DFT results

SiOCH, modeled as methylated amorphous SiO2 with 2.8 Si-CH3 and 1.4 OH per nm², reaction Ru(tmm)(CO)3 → Ru(tmm)(CO)2* + CO (Ru(tmm)(CO)3 = tricarbonyl(trimethylenemethane)ruthenium) at a full inhibitor layer of bis(dimethylamino)dimethylsilane (bound by SiMe2(NMe2)2 + H* → SiC4H12N* + C2H7N; 0.7 per nm²), 1.45 nm² supercell, gas pressure 10 Pa | transition-state theory on ωB97M-V//r2SCAN+rVV10 (remark: not checked against measurements; from a constrained structure, not a true saddle; one patch of a glass that a learned potential made; the constraint may raise the top; the slab may have a lower form; with estimated vibrations) | log10 of the net rate per site in s⁻¹, ignoring competing reactions (150 °C): -25.4 | log10 of the net rate per site in s⁻¹, ignoring competing reactions (250 °C): -20.7 | log10 of the net rate per site in s⁻¹, ignoring competing reactions (350 °C): -17.4